Simulation summary

Calculations on monoclinic TaBiBa2O6 with PBEsol yield a mean electron effective mass of 0.47 electron masses.
Calculations on monoclinic TiCuSr3O6 [C2/c, no. 15] with PET-OMat-S (machine-learned potential) yield a volume of 14.1 Å³ per atom.
With TASK, we obtain for rhombohedral Zn4S3Te [R3m, no. 160] (pressurized to 6 GPa) a calculated band gap of 1.74 eV.
With rVV10, we obtain for tetragonal MoFeS4Cl [P4/nmm, no. 129] a shear modulus (Hill average) of 8.14 GPa, a Young's modulus (Hill average) of 22.06 GPa, a largest spin moment on one atom of 2.847 μB and a Poisson's ratio (Hill average) of 0.355.
With PET-OMat-S (machine-learned potential), we obtain for tetragonal HgZr4Hf [P4/mmm, no. 123] (with the lattice vectors of HfZr4Zn) an elastic constant C44 of 66.99 GPa, a Poisson's ratio (Hill average) of 0.340, a longitudinal speed of sound in a polycrystal of 4.112 km/s, a transverse speed of sound in a polycrystal of 2.027 km/s and an elastic Debye temperature of 243.1 K.
With EAM (force field), we obtain for rhombohedral Pd3Co2Fe2 [R3m, no. 160] (biaxially strained by +2.4% in the (0001) plane) a volume of 13.4 Å³ per atom.
Calculations on hexagonal GaMn6ZrGe5 [P-6m2, no. 187] with HISS yield a density of states within about 0.4 eV of the Fermi level of 0.276 states/eV per atom, a spin polarisation near the Fermi level of -3.55 % and a largest spin moment on one atom of 3.776 μB.
Calculations on trigonal Zn2CaO3 [P3m1, no. 156] (pressurized to 6 GPa) with PET-OMat-S (machine-learned potential) yield a volume of 13.4 Å³ per atom.
Calculations on NbSI2 [C2] with r2SCAN+D3(BJ) yield a formation energy of -0.91 eV per atom.
Calculations on tetragonal Zn4CuIr3La2 [P-4m2, no. 115] with LDA (remark: doubtful) yield a density of states within about 0.2 eV of the Fermi level of 0.392 states/eV per atom.
With LDA, we obtain for cubic RuScLi2O6 [Fm-3m, no. 225] a calculated band gap of 0.00 eV.
With r2SCAN+rVV10+SOC, we obtain for C3HClTe3 [P21/c] (at 2 GPa) a mean electron effective mass of 1.02 electron masses.